Calculated properties

| crystal | symmetry | case | functional | result |
|---|---|---|---|---|
| In4ZnCdSe4S4 | Pm | - | r²SCAN+rVV10 | ionisation energy of a hydrogen-like donor 18.5 meV; a_B* of a hydrogen-like donor 35.7 Å; static dielectric constant for point-charge screening 10.9 |
| Bi2S | P-3m1 | - | r²SCAN+rVV10 | density 8.34 g cm⁻³; decomposition energy ΔE_d (compound minus competing phases) 40 meV atom⁻¹; E_coh 2.94 eV/atom; total DOS at the Fermi energy 0.06 per eV per atom |
| (100)-oriented Zn3Cu16Zr5 surface | P-43m | - | DFT (r2SCAN) | surface formation energy 1.69 J/m^2 |
| Sr4Sb2O | Pnma | - | DFT (r2SCAN) | density 4.44 g cm⁻³; decomposition energy ΔE_d (compound minus competing phases) 72 meV atom⁻¹; E_coh 3.90 eV/atom |
| Au2CaNaAs2 | P-6m2 | - | DFT (r2SCAN) | density 7.35 g cm⁻³; E_coh 3.30 eV/atom; total DOS at the Fermi energy 0.32 per eV per atom |
| Sr2HfTaO6 | P21/c | (100) surface | DFT (r2SCAN) | electron work function 2.90 eV |
| ordered Ga0.5Al0.5Sb | I-42d | - | hybrid DFT (HSE06) | theoretical E_g (direct) 1.48 eV; theoretical SOC-corrected band gap 1.16 eV |
| Mo2AgCaO8 | P2_1 | - | r²SCAN+U | modulus of elasticity in shear 21 GPa; modulus of elasticity in tension 58 GPa |
| In2Se | P-3m1 | - | a learned potential, on slabs that it relaxed and DFT didn't | area-weighted surface energy of the Wulff shape (MLIP-relaxed slabs, no DFT relaxation) 0.38 J/m^2; area fraction of the dominant facet family in the Wulff shape (MLIP-relaxed slabs, no DFT relaxation) 35 %; flatness of the equilibrium crystal shape from slabs relaxed with a machine-learning potential rather than DFT 1; Wulff shape elongation (MLIP-relaxed slabs, no DFT relaxation) 1.02; ECS sphericity from MLFF-relaxed slabs without DFT relaxation 0.97 |
| W2HfC3 | P6_3/mmc | dilute Cu impurity | DFT (r2SCAN) | enthalpy of solution of Cu 3.01 eV; Cu dissolution enthalpy under solute-saturated conditions 3.01 eV; lattice volume change per dissolved copper atom -3.6 Å3; enthalpy of solution at saturation relative to that from the pure element 0.00 eV |
| ScGaS3 | P3c1 | - | hybrid DFT (HSE06) | theoretical band gap 2.25 eV |
| Cr4HO6 | R3 | - | r²SCAN+U | volume 8.9 A^3/atom |